gas-phase dissociative ionization e⁻ + ZnEt2 → ZnEt + C2H5⁺ + 2 e⁻ by B2GP-PLYP-D3(BJ)//ωB97X-D3(BJ) (remark: not checked against measurements) -> thermochemical threshold energy at 0 K 10.81 eV
dipolar dissociation (DD) channel e⁻ + Nb(SH)2 → [SH]⁻ + [Nb(SH)]⁺ + e⁻ (gas phase) by B2GP-PLYP-D3(BJ)//ωB97X-D3(BJ) (remark: not checked against measurements) -> thermochemical threshold energy at 0 K 8.54 eV
dissociative electron capture by gaseous BCl2(AsH3) to give BCl(AsH3) + Cl⁻ by CCSD(T)//ωB97X-D3(BJ) (remark: not checked against measurements; a ligand is only loosely held, with no true bond) -> thermochemical threshold energy at 0 K 0.13 eV
reaction CoCl(CO)(g) + e⁻ → CoCl⁺(g) + CO(g) + 2e⁻ by CCSD(T)//ωB97X-D3(BJ) (remark: not checked against measurements) -> thermochemical threshold energy at 0 K 10.57 eV
gas-phase dissociative ionization e⁻ + HfEt → Hf + C2H5⁺ + 2 e⁻ by PBE0-D3(BJ)//ωB97X-D3(BJ) (remark: not checked against measurements; an atom's spin-orbit lowering may be too small) -> thermochemical threshold energy at 0 K 10.86 eV
gas-phase EI fragmentation pathway RuH(PF3)2 + e⁻ → Ru(PF3)2 + H⁺ + 2e⁻ by ωB97M-V//ωB97X-D3(BJ) (remark: not checked against measurements; a ground state's spin is unsure) -> thermochemical threshold energy at 0 K 16.24 eV
the gas-phase dissociative ionization e⁻ + TeHBr → TeBr⁺ + H + 2 e⁻ by PBE0-D3(BJ)//ωB97X-D3(BJ) (remark: not checked against measurements) -> thermochemical threshold energy at 0 K 11.12 eV
gas-phase dissociative ionization e⁻ + MoCl(OMe) → MoCl + OCH3⁺ (rearranged) + 2 e⁻ by CCSD(T)//ωB97X-D3(BJ) (remark: not checked against measurements) -> thermochemical threshold energy at 0 K 10.81 eV
the gas-phase dissociative electron attachment e⁻ + ScF3 → ScF2 + F⁻ by r²SCAN-D4//ωB97X-D3(BJ) (remark: not checked against measurements) -> thermochemical threshold energy at 0 K 3.49 eV
gas-phase dissociative attachment (e + SbH2(NCO) → NCO + SbH2⁻) by ωB97M-V//ωB97X-D3(BJ) (remark: not checked against measurements) -> thermochemical threshold energy at 0 K 1.82 eV
electron-induced dipolar dissociation of gaseous MnOF into F⁻ and MnO⁺ by ωB97M-V//ωB97X-D3(BJ) (remark: not checked against measurements; spin-contaminated) -> thermochemical threshold energy at 0 K 10.09 eV
gas-phase dissociative electron attachment e⁻ + Zn(OiPr)2 → Zn(OiPr)⁻ + OiPr by ωB97M-V//ωB97X-D3(BJ) (remark: not checked against measurements) -> thermochemical threshold energy at 0 K 1.92 eV
gas-phase electron-impact dissociative ionization PO + e⁻ → P⁺ + O + 2e⁻ by PBE0-D3(BJ)//ωB97X-D3(BJ) (remark: not checked against measurements) -> thermochemical threshold energy at 0 K 16.46 eV
the gas-phase dissociative electron attachment e⁻ + GaMe(nPr) → Ga(nPr) + CH3⁻ by ωB97M-V//ωB97X-D3(BJ) (remark: not checked against measurements) -> thermochemical threshold energy at 0 K 1.38 eV
gas-phase dissociative electron attachment e⁻ + Se(vinyl)Cl → Se(vinyl) + Cl⁻ by PBE0-D3(BJ)//ωB97X-D3(BJ) (remark: not checked against measurements) -> thermochemical threshold energy at 0 K -0.95 eV
EI fragmentation of gaseous Hf(SH) to Hf⁺ (Hf(SH) + e⁻ → Hf⁺ + SH + 2e⁻) by B2GP-PLYP-D3(BJ)//ωB97X-D3(BJ) (remark: not checked against measurements; spin-contaminated; an atom's spin-orbit lowering may be too small; the neutral has a lower form) -> thermochemical threshold energy at 0 K 10.29 eV
dissociative electron capture by gaseous AlCl2(OSiH3) to give AlCl(OSiH3) + Cl⁻ by PBE0-D3(BJ)//ωB97X-D3(BJ) (remark: not checked against measurements) -> thermochemical threshold energy at 0 K 1.35 eV
gas-phase dissociative ionization e⁻ + Si(NMe2)3(OMe) → Si(NMe2)2(OMe) + NMe2⁺ + 2 e⁻ by PBE0-D3(BJ)//ωB97X-D3(BJ) (remark: not checked against measurements; a ground state's spin is unsure; the ion is taken intact, though it has a lower isomer) -> thermochemical threshold energy at 0 K 12.74 eV
gas-phase dissociative electron attachment e⁻ + Hhfac → CF3CCHC(O)CF3 + OH⁻, parent molecule: hexafluoroacetylacetone (enol) by PBE0-D3(BJ)//ωB97X-D3(BJ) (remark: not checked against measurements) -> thermochemical threshold energy at 0 K 3.60 eV
dissociative electron capture by gaseous HOCO to give CO2 + H⁻, parent molecule: hydroxyformyl radical by PBE0-D3(BJ)//ωB97X-D3(BJ) (remark: not checked against measurements) -> thermochemical threshold energy at 0 K -0.60 eV
gas-phase dissociative attachment (e + AuCl(CO) → CO + AuCl⁻) by ωB97M-V//ωB97X-D3(BJ) (remark: not checked against measurements) -> thermochemical threshold energy at 0 K 0.13 eV
dipolar dissociation (DD) channel e⁻ + IrCl2(OH) → [OH]⁻ + [IrCl2]⁺ + e⁻ (gas phase) by PBE0-D3(BJ)//ωB97X-D3(BJ) (remark: not checked against measurements; a ground state's spin is unsure) -> thermochemical threshold energy at 0 K 10.77 eV
gas-phase ion-pair formation e⁻ + BMe2(SiCl3) → BMe2⁺ + SiCl3⁻ + e⁻ by r²SCAN-D4//ωB97X-D3(BJ) (remark: not checked against measurements) -> thermochemical threshold energy at 0 K 6.93 eV
gas-phase electron-impact dissociative ionization e + ZrF3(OH) → ZrF2(OH)⁺ + F + 2e by CCSD(T)//ωB97X-D3(BJ) (remark: not checked against measurements) -> thermochemical threshold energy at 0 K 14.11 eV